First-principles data

With r²SCAN+rVV10, we obtain for anatase TiO2 with 2 Al for Ti and 1 O vacancy in 24 formula units (lowest arrangement found, stress-free, space group P2/m) (remark: not checked against measurements) an average Ti bond length of 1.938 Å, an ECoN(Ti) of 5.8, an average Al bond length of 1.840 Å and an ECoN(Al) of 4.9. Calculations on a freestanding 1.12-nm-thick (111)-oriented thin film of ruthenium aluminide (space group No. 221) (13 atomic layers, Al-terminated on both sides, ordered N adlayer of 6.5 atoms/nm² on the top surface) with PBEsol on rescaled r²SCAN geometries (remark: not checked against measurements) yield an adsorption energy per N atom relative to ½ N$_{2}$ (negative = bound, no ZPE) of -0.13 eV. Calculations on WF6 adsorbed on bare Mo(110) (coverage 0.89 per nm², intact) with r²SCAN+rVV10 (remark: partly dissociated, with a bond stretched by over 18%; at best metastable, as a reacted form is lower in r2SCAN+rVV10) yield a deformation energy of the surface of 0.37 eV, an adsorbate strain energy (distortion/interaction analysis) of 6.43 eV, an interaction energy of the deformed adsorbate and surface of -9.65 eV and a nonlocal correlation contribution to the adsorption energy (dispersion) of -0.60 eV. With r²SCAN, we obtain for the (111) ISF in fcc Al$_{0.833}$Zn$_{0.167}$ solid solution with random site occupancy (no solute redistribution) (remark: rough) an expansion normal to the fault plane of 0.05 Å. Calculations on the gas-phase reaction HfCl4 + HF → HfFCl3 + HCl with ωB97M-V//PBE0-D3(BJ) (remark: not checked against measurements; the reactants first form a complex; the barrier from the reactants' complex may be much higher) yield a H$_{TS}$ − ΣH(separated reactants) at 298 K, one step of 0.0 kJ mol⁻¹, a single-step Gibbs energy of the transition state relative to separated reactants at 298 K and 1 bar of 38 kJ mol⁻¹, a single-step Gibbs energy of the transition state relative to separated reactants at 500 K and 1 bar of 65 kJ mol⁻¹ and a single-step Gibbs energy of the transition state relative to separated reactants at 700 K and 1 bar of 91 kJ mol⁻¹. With PBE0-D3(BJ)/SMD//B3LYP-D4 with no outer waters and a literature proton hydration energy, we obtain for the proton dissociation step [Ru(C$_{5}$H$_{7}$O$_{2}$)(H$_{2}$O)$_{4}$]^2+ <=> [Ru(C$_{5}$H$_{7}$O$_{2}$)(OH)(H$_{2}$O)$_{3}$]^+ + H^+ in water (ligand, in any protonation state: acetylacetonate) (remark: the same calculation in ωB97M-V/SMD missed its lab check; the method's mean absolute error on like measurements is 4.1 log units) an ionisation constant pKa at 25 °C of 2.7. With r²SCAN on r²SCAN+rVV10 geometries, we obtain for an F atom (bonded to C; F-C 1.35 Å; one of 5 alike) of intact adsorbed hexafluorobutadiene on bare amorphous InGaZnO4 (coverage 0.86 per nm²) (remark: one small patch, and a learned potential made the glass; a bond of the surface opens) a ground-state Bader charge of F of -0.65 e, a final-state partial charge on F from Bader analysis, including the charge of the core hole of 0.07 e, a screening electrons gained by the adsorbate with the core hole (Bader count, which overstates charge transfer) of 0.36 and a highest minus lowest initial-state F 1s core-level shift (CLS) among like atoms of 0.58 eV. Calculations on solid Ti(C8H16O2S)2 (C8H16O2S has SMILES CC(C)([O-])CSCC(C)(C)[O-]) (molecular crystal, space group C2/c, 2 formula units per primitive cell) with rev-vdW-DF2 yield a ρ of 1.314 g/cm^3 and a unique-axis cell parameter of 12.008 Å. Calculations on the coherent twin boundary on (111) in GaAs (space group F-43m) (a rotation twin, under 2% compressive biaxial strain in the plane, repeated every 36 Å) with HSE06 on r²SCAN geometries (remark: not checked against measurements; a shift away from the gap comes only from the repetition) yield a computed narrowing of the energy gap E$_{g}$ of 0.006 eV, a ΔE$_{VBM}$ (E$_{VBM}$ minus that of the perfect crystal) of 0.012 eV and a ΔE$_{c}$ relative to the perfect crystal (positive = higher in energy) of 0.006 eV. With PBE0-D3(BJ)//ωB97X-D3(BJ), we obtain for the gas-phase dissociative ionization e⁻ + ZnMe(OEt) → Zn(OEt) + CH3⁺ + 2 e⁻ (remark: not checked against measurements) a 0 K thermochemical limit for the reaction of 13.11 eV. Calculations on a Zn atom (neighbours O at 1.96, 1.96 and 1.98 Å; H at 1.65 Å; nearest metal Ga at 3.03 Å; 1.65 Å from the defect) at an O vacancy holding one H (charge -1; as H on metal; the missing O was bonded to 1 In, 1 Ga and 1 Zn; nearest metals Ga at 1.4 Å, In at 1.8 Å, Zn at 2.2 Å, In at 3.2 Å and Zn at 3.3 Å) in a-InGaZnO (In:Ga:Zn = 4:2:3) with HSE06 on r²SCAN geometries (remark: such values missed their lab check; a learned potential made the glass; it may ionize in a larger cell; metals trap two of the electrons, and in HSE06 such forms are almost never as stable as charge +1) yield a ⁶⁷Zn quadrupolar coupling constant C_Q of 17.1 MHz and a quadrupole asymmetry parameter η of 0.55. Calculations on gaseous SnHBr2⁺ (singlet, cation of: dibromohydridotin) with ωB97X-D3(BJ) yield a harmonic vibrational frequency of mode 1 of 6 (ascending order) of 79 1/cm, a harmonic vibrational frequency of mode 2 of 6 (ascending order) of 299 1/cm, a harmonic vibrational frequency of mode 3 of 6 (ascending order) of 346 1/cm, a harmonic vibrational frequency of mode 4 of 6 (ascending order) of 388 1/cm, a harmonic vibrational frequency of mode 5 of 6 (ascending order) of 539 1/cm and a harmonic vibrational frequency of mode 6 of 6 (ascending order) of 2061 1/cm. With r²SCAN with HSE06 band edges, we obtain for interstitial Cr in magnesium oxide (space group No. 225) (optimal growth conditions for doping, Cr at 0 eV on a chemical-potential scale where the pure element is 0) (remark: a lower state may be missing; an unsure finite-size correction; not checked against measurements) an energy of formation for net charge +4 with the electron chemical potential at the VBM of -0.48 eV and an energy of formation for net charge +3 with the electron chemical potential at the VBM of -1.19 eV. With rev-vdW-DF2, we obtain for Rh(211) with adsorbed PH a minimum bond length from adsorbed-species phosphorus to surface rhodium of 2.31 Å and an adsorbate P–H bond length of 1.43 Å. Calculations on the etch step HCl(g) → Cl (on 1 Ti) + H (on 1 Si and 1 Ti) (HCl breaking its H-Cl bond) on bare C54-TiSi2(001) (surface unit cell of 1.57 nm²) with rev-vdW-DF2//r²SCAN+rVV10 (remark: not checked against measurements; the surface is metastable, as it has a lower form) yield a forward activation barrier starting from the adsorbed reactant of 0.01 eV, a TS energy relative to separated reactants of -0.50 eV and a barrier height for the reverse reaction of 1.42 eV. With r²SCAN, we obtain for a P-on-Si substitution complexed with interstitial H in β-silicon nitride (charge 0, Cs symmetry, local vibrational mode: the highest of 3, mainly a stretch of N-H) a H→D isotope shift of the defect's harmonic vibrational frequency of -985.9 1/cm, a H/D wavenumber ratio in the harmonic approximation on deuteration of the defect of 1.371 and a harmonic wavenumber shift Δν for ¹⁵N-for-¹⁴N substitution at one nitrogen atom 1.00 Å from the defect's hydrogen of -7.4 1/cm.